Computed values

Calculations on ordered Ge₀.₈₇₅Sn₀.₁₂₅ in No. 156 with PET-OMat-S (machine-learned potential) yield an atomic volume of 25.5 Å^3/atom.
With PBEsol, we obtain for Ga₂AlN₃ in No. 156 a lowest optical phonon frequency at Γ (imaginary shown as negative) of 121.5 cm-1, an ε∞ (isotropic average) of 5.403, a long-wavelength index of refraction (isotropic average) of 2.325 and a refractive index difference ne − no of -0.006.
With PET-OMat-S (machine-learned potential), we obtain for La₂Au₂GeIn in No. 156 (ε_[1-100] = +2%, uniaxial) an atomic volume of 25.4 Å^3/atom.
With r2SCAN, we obtain for Na₂LiAlH₆ in No. 225 (ε_[110] = -2%, uniaxial) (remark: doubtful) a mh* (harmonic average over directions) of 0.633 m₀.
With PBE+D3(BJ), we obtain for Sb₂SSeTe in No. 160 (under biaxial strain of +0.75% in the (0001) plane) (remark: doubtful) an ε∞ (isotropic average) of 32.93 and a long-wavelength index of refraction (isotropic average) of 5.739.
With PBE, we obtain for KNaGeAs₂ in No. 46 (-1.5% (001) biaxial strain, out-of-plane dimension fixed) an energy difference ΔE with respect to the unstrained lattice of 2.533 meV per atom and a mean in-plane stress σ∥ (positive = tensile) of -0.892 GPa.
Calculations on ordered AlP₀.₅As₀.₅ in No. 115 with RPBE yield a calculated direct gap Eg,dir of 1.610 eV.
With PET-MAD-S 1.6 (machine-learned potential), we obtain for wurtzite InAs (in the InP lattice) a C44 of 16.93 GPa, a polycrystalline Poisson's ratio ν (Hill average) of 0.385, a polycrystalline longitudinal elastic wave velocity vl of 4.347 km s⁻¹, a transverse sound velocity vt of the polycrystalline aggregate of 1.879 km s⁻¹ and a Debye temperature derived from elastic moduli of 214.2 K. Measurements on unstrained InAs (F-43m) find a Poisson's ratio of 0.3, a longitudinal speed of sound of 4.2 km/s and a transverse speed of sound of 2.35 km/s. Measurements on unstrained InAs (sphalerite, F-43m) find a Debye temperature of 249 K (0 K).
With LAK, we obtain for Li₄NiHg₂Sn in No. 160 (remark: doubtful: it includes the strain energy of another functional's geometry) an enthalpy of formation of -0.13 eV/atom.
With PW91, we obtain for PbPdS2 in Imma a lowest optical phonon frequency at Γ (imaginary shown as negative) of 23.98 cm-1.
With LDA, we obtain for NbP in No. 109 (ε_[110] = -3%, uniaxial) a lowest optical phonon frequency at Γ (imaginary shown as negative) of 187.6 cm-1.
Calculations on InScO₃ in No. 194 with HSE06 yield a calculated E_gap of 3.98 eV.